First-principles data

Formula, Method, Remark, Rate constant kex(25 °C) per path for exchange with a surface atom [s⁻¹], Rate constant kex(100 °C) per path for exchange with a surface atom [s⁻¹], Rate constant kex(250 °C) per path for exchange with a surface atom [s⁻¹], Rate constant kex(400 °C) per path for exchange with a surface atom [s⁻¹]
a single Nb adatom on Au(111), transition-state theory on PBEsol with r2SCAN+rVV10's prefactor, "the same calculation in r2SCAN+rVV10 missed its lab check on barriers; the adatom is metastable, as it's lower once it enters or rearranges the surface; the prefactor is assumed, and may be tenfold off", 7.5e+06, 1e+08, 2e+09, 1.1e+10
isolated Pt adatom on Cu(100) under 3% biaxial tensile strain, transition-state theory on r2SCAN+rVV10, "not checked against measurements; the prefactor is assumed, and may be tenfold off", 6300, 340000, 3.2e+07, 4e+08
a single Ni adatom on Al(111) under 3% of biaxial compression, transition-state theory on r2SCAN+rVV10, "not checked against measurements; the prefactor is assumed, and may be tenfold off", 25000, 1.1e+06, 7.6e+07, 8.1e+08
single Ru adatom on Ta(110) with 0.25 ML Pb substituted into the top layer, transition-state theory on r2SCAN+rVV10, "not checked against measurements; the search for paths was incomplete; a saddle lies slightly off the traced path; a lower route may have been missed; the added element's arrangement is assumed; the prefactor is assumed, and may be tenfold off", 0.00037, 0.57, 2400, 250000
single Mo adatom on Co(0001) with 0.25 ML Ag substituted into the top layer, transition-state theory on RPBE, "not checked against measurements; functionals disagree on its spin; the added element's arrangement is assumed; the prefactor is assumed, and may be tenfold off", 8.6e-09, 0.00014, 8.3, 3700
a single Sn adatom on Fe(100), transition-state theory on RPBE, "the same calculation in r2SCAN+rVV10 missed its lab check on barriers; the prefactor is assumed, and may be tenfold off", 3.1, 770, 410000, 1.3e+07
single Co adatom on Mo(110) with 0.25 ML Ge substituted into the top layer, transition-state theory on RPBE with r2SCAN+rVV10's prefactor, "not checked against measurements; the added element's arrangement is assumed; the prefactor is assumed, and may be tenfold off", 610000, 1.3e+07, 4.4e+08, 3.1e+09